Computed values

Within ωB97M-V//r2SCAN+rVV10, SiH3(NiPr2) adsorbed on bare monoclinic HfO2(001) (coverage 0.95 per nm², reacted: split into SiC6H16N (on Hf and O) and H (on Hf), 1 Si-H bond opened) (remark: not checked against measurements; the surface is metastable, as it has a lower form; other products may be lower) is found to have an adsorption energy of the reacted state relative to the gas-phase molecule (negative if exothermic) of -2.77 eV.

Within RPBE on r2SCAN geometries, the recoil ejection of Cl from the surface of (100) surface of TiN, initially bare, where 2.8 N per nm² are each replaced by 3 Cl (Cl sitting 1.02 Å below the top atom, 3-fold coordinated to substrate Ti, kicked straight out along the normal, lateral cell area 0.71 nm², 0 K) (remark: not checked against measurements) is found to have a ΔE for removal of neutral Cl to infinity (all atoms frozen) of 4.29 eV.

The band of the O-H stretch of weakly hydrogen-bonded OH bonded to Si (3 modes per cell) at the reacting site before the step La-O-H* + HfCl4 → La-O-HfCl3* + HCl (earlier: LaCp3 binds at O-H and loses Cp as CpH, then H2O replaces the grafted group's Cp with OH, releasing CpH (twice)) on hydroxylated α-cristobalite SiO2(101) (single silanols, 4.9 OH/nm²) (supercell cross-section 1.6 nm²) was studied in r2SCAN+rVV10 (remark: other bonds also changed, which the equation doesn't show), where its ⟨d⟩ of the stretching bonds equals 0.964 Å, its k∥ (Cartesian, interatomic, along the bond) equals 48.8 eV/Å² and its length of the H···O hydrogen bond equals 2.52 Å.

A substitutional S impurity (S_Si) in diamond cubic elemental silicon (defect conc. 1E20/cm³, charge 0) was studied in r2SCAN + T-matrix and Boltzmann transport (remark: this method missed its lab check; rough, as its electronic state depends on the k-points; sensitive to a small gap between the defect's levels), where its lattice thermal conductivity reduction at 300 K equals 65 % and its 300 K thermal resistivity rise due to defects equals 11 m K/kW.

An O atom (bonded to 1 In and 3 Zn at 1.98 to 2.33 Å) in amorphous In-Zn-O with In:Zn = 1:2 (quenched structure 5, no defects) was studied in HSE06 on r2SCAN geometries (remark: such values missed their lab check; a learned potential made the glass), where its oxygen-17 quadrupolar coupling C_Q equals 3.72 MHz.

Within ωB97M(2) with measured sublimation enthalpies, the reaction Ir(C2H4)2(acac)(g) + 1.528 B2H6(g) → Ir(s) + 1/2 Hacac(g) + 11/6 CH3CHCH2(g) + CO(g) + 55/18 BH3(g) (Hacac: acetylacetone (enol), acac: acetylacetonate) (remark: the same calculation in ωB97M-V missed its lab check) is found to have a ΔH_298K for the reaction of 2.99 eV.

Within DFT-r2SCAN, an excess chlorine atom in a-Ti42C17N41 (in one cell, at the most stable site, with nearby atoms Ti 2.58, Ti 2.86, Ti 2.87, N 2.95, Ti 3.05, Ti 3.17 Å away) (remark: a most stable site has a host atom moved to another place, and a lower one may have been missed; a learned potential made the glass) is found to have a q_Bader(Cl) of -0.77 e, an approximate partial molar volume of chlorine (per atom) of 0.1 Å^3 and a max. host atom displacement (C moves most) of 2.20 Å.

Within PBEsol on HSE06 geometries, Mn on Hf's site in HfSiO4 (space group I41/amd) (charge +2, spin 5/2, about Cs symmetry, nucleus: O with 1 Si at 1.63 Å and 2 Hf at 2.14 to 2.24 Å, 5.12 Å from the atom with the most spin, mean of 2 alike) is found to have an a_iso(¹⁷O) of -1.61 MHz, an electron–nuclear dipolar coupling constant T for ¹⁷O (A∥ = A_iso + 2T) of -2.65 MHz, a ¹⁷O nuclear quadrupole coupling e²Qq/h of -2.06 MHz and a spin density integrated over the atom's Voronoi cell of 0.081 electrons.

Within r2SCAN+rVV10, a substrate-free ZrO2 film 6 cation layers thick, cut parallel to the (101) plane of the tetragonal P42/nmc crystal (orientation referred to a 3.6 Å × 3.6 Å × 5.2 Å cell, uncovered faces, each 45 Å² cell containing 2 Ga in place of central-layer Zr plus 1 O vacancy) (remark: not checked against measurements; the doped film is only metastable; the k-mesh can miss a band edge) is found to have an ionisation energy I measured to the upper of the slab's two vacuum levels of 7.16 eV, an IP (surface with the lower vacuum level) of 7.08 eV, an electron affinity of the surface with the higher vacuum level of 3.28 eV, a χ (surface with lower E_vac) of 3.21 eV and a computed bandgap (counting any surface states) of 3.88 eV.

Interstitial Fe in CuAu-ordered GaAlAs2 (space group P-4m2) (an ordered alloy, with the pure elements as reservoirs) was studied in r2SCAN with HSE06 band edges (remark: a lower state may be missing; not checked against measurements), where its midgap formation energy equals 2.27 eV and its thermodynamically stable charge state at EF = E_VBM + Eg/2 equals 1 e.

hexagonal 2H-MoS2 (P63/mmc) with S sites 2.08% occupied by F (7.7×10²⁰ dopants/cm³) (no SOC, bulk layered, periodic neutral dopants at the undoped r2SCAN+rVV10 lattice constants, m site) was studied in r2SCAN on r2SCAN+rVV10 geometries (remark: not checked against measurements; another form is close in energy, and other methods may prefer it), where its CBM weight on F equals 0.7 % and its CBM spin splitting (minority − majority) equals -0.015 eV.

a Ni adatom on Zr(0001) was studied in DFT-PBEsol (remark: the same calculation in r2SCAN+rVV10 missed its lab check on barriers; the adatom is metastable, as it's lower once it enters or rearranges the surface), where its lowest-barrier direction's hop activation energy equals 0.244 eV.

Within RPBE at r2SCAN's lattice, the C–Ge complex (C_O–Ge_Zr) in monoclinic zirconium oxide (space group No. 14) (charge state +2, 3-fold coordinated O site, C1 symmetry) is found to have an average distance between the defect C atom and 2 neighboring O atoms of 1.289 Å.

The B–Ga complex (B_Al–Ga_Al) in w-aluminium nitride (charge +1, spin 1/2, about C1 symmetry, nucleus: N with 4 Al at 1.87 to 1.90 Å, 2.9 Å from the atom with the most spin, the lower in isotropic coupling's size of 2 such) was studied in r2SCAN on HSE06 geometries, where its ¹⁴N quadrupole coupling constant e²qQ/h equals 0.14 MHz and its spin density integrated over the atom's Voronoi cell equals 0.043 electrons.

aqueous-phase silicon–nitrogen bond hydrolysis assisted by H3PO4 in silicon nitride modeled as the SiF3-NHSi(NH2)3 cluster (3 added explicit waters, c(etchant) = 1 mol/L, along the associative path) was studied in PBE0-D3(BJ)/SMD//B3LYP-D4 (remark: this method missed its lab check; ωB97M-V's Si-N barriers are far below those from measured etch rates), where its activation free energy at 25 °C (largest rise from the reactants or any earlier minimum) equals 20.2 kJ/mol and its per-bond log10 TST rate (rate in s⁻¹) for 1 M etchant at T = 25 °C equals 9.3.

The reaction Ge-O + HCl → Ge-Cl + H-O of one molecule with one Ge-O bond in GeO2 (amorphous) (reactant complex, one 1.74 Å Ge–O bond chosen for a low-energy product, attacked Ge bonded to 4 O, leaving O bonded to 2 Ge at 136° to the reacting bond) was studied in r2SCAN+rVV10 (remark: a learned potential made the glass), where its partial charge of the attacked germanium from Bader analysis equals 2.50 e, its Bader charge of the leaving oxygen equals -1.25 e, its Bader effective charge of the Cl atom originating from the molecule equals -0.35 e and its atoms-in-molecules (AIM) net charge of the transferred hydrogen equals 0.35 e.